Simulation summary

According to hybrid DFT (HSE06), orthorhombic Rb2Cu2HfS4 (C222, no. 21) has a computed band gap of 3.3 eV. According to DD-PBE0, half-Heusler HfRhSb (F-43m, no. 216) has a computed band gap of 1.4 eV. At the hybrid DFT (HSE06) level, orthorhombic VSn3O8 (Immm, no. 71) shows a computed band gap of 3.1 eV. At the rVV10 level, monoclinic ordered GaSn0.25Ge0.75Se (Cm, no. 8) shows a computed band gap of 0.0 eV. According to CAM-B3LYP, hexagonal F (fluorine) (P6_3/m, no. 176) (at 2 GPa) has a computed band gap of 10.2 eV. According to DFT-PBEsol, Gd3ScO (Pm-3m) (at 3 GPa) (remark: not the ground state) has a computed band gap of 0.0 eV. At the DFT-PBEsol level, Pb3Zn2S2Se3 (R3m) (on the lattice of Pb3Sn2S2Se3) shows a computed band gap of 0.5 eV. According to hybrid DFT (HSE06), trigonal YAlN2 (P3m1, no. 156) (uniaxial strain ε = -1.5% along [1-100]) has a computed band gap of 2.9 eV. According to hybrid DFT (HSE06), hexagonal ScInO3 (P6_3/mmc, no. 194) has a computed band gap of 3.6 eV. According to PBEsol+SOC, VMoSSe3 (P3m1) (on the lattice of NbMoSSe3) has a computed band gap of 0.0 eV. According to hybrid DFT (HSE06), rhombohedral YGaO3 (R32, no. 155) has a computed band gap of 5.0 eV. At the WC level, Hf4AsC2S (P-6m2) shows a computed band gap of 0.0 eV. According to HISS, orthorhombic Cu5ZnAl2 (Cmmm, no. 65) has a computed band gap of 0.0 eV. At the sX-LDA level, tetragonal Cs2NiF5 (P4/mmm, no. 123) shows a computed band gap of 3.4 eV. According to DD-RSH-CAM, trigonal AcHgO6I (P312, no. 149) ((10-10) in-plane biaxial strain of +2%) has a computed band gap of 4.6 eV. According to OFR2, Ti3Ru2Cu (P4/mmm) has a computed band gap of 0.0 eV. At the HISS+SOC level, BaIrRhO6 (P312) (-0.5% uniaxial strain along [0001]) (remark: doubtful) shows a computed band gap of 0.3 eV. According to TASK, AgSnGaF6 (P3) has a computed band gap of 5.2 eV. At the GW (G0W0@HSE06) level, trigonal LiInTe2 (lithium indium telluride) (P-3m1, no. 164) (uniaxial strain ε = -1.5% along [11-20]) shows a computed band gap of 0.8 eV. Experimentally, unstrained LiInTe2 (chalcopyrite, I-42d) has a band gap of 1.46 eV. At the DFT-PBEsol level, hexagonal ScAuO2 (P6_3/mmc, no. 194) shows a computed band gap of 1.9 eV. According to rSCAN, Cs2ScAlTe4 (C2) (+1% biaxial strain in the (001) plane) has a computed band gap of 2.3 eV. At the hybrid DFT (HSE06) level, monoclinic ordered Na0.5Li0.5AuF4 (C2/m, no. 12) ((001) in-plane biaxial strain of +1.2%) shows a computed band gap of 4.5 eV. At the DFT (r2SCAN) level, monoclinic V2Cu (P2_1/m, no. 11) shows a computed band gap of 0.0 eV. According to PBEsol+D3, tetragonal CsAgHgSe2 (I-4m2, no. 119) (remark: doubtful: the gap is so narrow that the bands may be crossed or inverted) has a computed band gap of 0.1 eV. At the hybrid DFT (HSE06) level, In3P2 (P-3m1) shows a computed band gap of 0.0 eV. According to HSE12s, trigonal ordered Ga0.5Al1.5NP (P3m1, no. 156) ((0001) in-plane biaxial strain of +1.5%) has a computed band gap of 0.2 eV. According to hybrid DFT (HSE06), CsKNa2C4 (Pmm2) has a computed band gap of 4.9 eV. According to DFT (r2SCAN), GaAlN2 (P4/mmm) has a computed band gap of 1.7 eV. At the hybrid DFT (HSE06) level, monoclinic Ba2SrTeS2 (Cm, no. 8) shows a computed band gap of 2.5 eV. At the DFT-PBEsol level, monoclinic ordered Cd0.2Mg0.6Zn0.2S0.4Te0.6 (Cm, no. 8) shows a computed band gap of 1.2 eV. At the HSE12s+SOC level, orthorhombic Al5Bi3Se3 (Pmm2, no. 25) shows a computed band gap of 0.4 eV. According to LDA+SOC, Al2BAs3 (I-4m2) has a computed band gap of 0.6 eV.